First-principles data

r2SCAN + SOC run on BaAu2GeSe3S (space group P1) finished: valence-band spin splitting = 27 meV, coefficient α of the SOC-induced valence-band spin splitting = 0.28 eV Å, conduction-band spin splitting = 5 meV, spin-splitting coefficient αCB = 0.17 eV Å
r2SCAN + SOC run on C16H12N2O2 (space group P-1) finished: valence-band spin splitting = 0.00 meV, coefficient α of the SOC-induced valence-band spin splitting = 0.00 eV Å, conduction-band spin splitting = 0.00 meV, spin-splitting coefficient αCB = 0.00 eV Å
r2SCAN + SOC run on NaCu2NbS4 (space group Ama2) finished: valence-band spin splitting = 0.00 meV, conduction-band spin splitting = 0.00 meV
r2SCAN + SOC run on K2PdRh2O6 (space group C2/m) finished: valence-band spin splitting = 0.00 meV, coefficient α of the SOC-induced valence-band spin splitting = 0.00 eV Å, conduction-band spin splitting = 0.00 meV, spin-splitting coefficient αCB = 0.00 eV Å
r2SCAN + SOC run on Rb2TlNbS4 (space group I-4) finished: valence-band spin splitting = 0.00 meV, conduction-band spin splitting = 4 meV, spin-splitting coefficient αCB = 0.14 eV Å
r2SCAN + SOC run on ordered Ga0.2Al0.8Sb (space group Imm2) finished: valence-band spin splitting = 0.00 meV, conduction-band spin splitting = 4 meV
r2SCAN + SOC run on Y2AtCl2 (space group C2/m) finished: valence-band spin splitting = 0.00 meV, coefficient α of the SOC-induced valence-band spin splitting = 0.00 eV Å, conduction-band spin splitting = 0.00 meV, spin-splitting coefficient αCB = 0.00 eV Å
r2SCAN + SOC run on C3H12GaP (space group P21/m) finished: valence-band spin splitting = 0.00 meV, coefficient α of the SOC-induced valence-band spin splitting = 0.00 eV Å, conduction-band spin splitting = 0.00 meV, spin-splitting coefficient αCB = 0.00 eV Å
r2SCAN + SOC run on Ba3Ga2As4 (space group C2/c) finished: valence-band spin splitting = 0.00 meV, coefficient α of the SOC-induced valence-band spin splitting = 0.00 eV Å, conduction-band spin splitting = 0.00 meV, spin-splitting coefficient αCB = 0.00 eV Å
r2SCAN + SOC run on RuS3O9 (space group Cc) finished: valence-band spin splitting = 7 meV, coefficient α of the SOC-induced valence-band spin splitting = 0.09 eV Å, conduction-band spin splitting = 0.00 meV, spin-splitting coefficient αCB = 0.07 eV Å
r2SCAN + SOC run on Y2Mo3O12 (space group Pba2) finished: valence-band spin splitting = 4 meV, conduction-band spin splitting = 0.00 meV
r2SCAN + SOC run on Ge2TeS2 (space group Cc) finished: valence-band spin splitting = 38 meV, coefficient α of the SOC-induced valence-band spin splitting = 0.35 eV Å, conduction-band spin splitting = 100 meV, spin-splitting coefficient αCB = 0.52 eV Å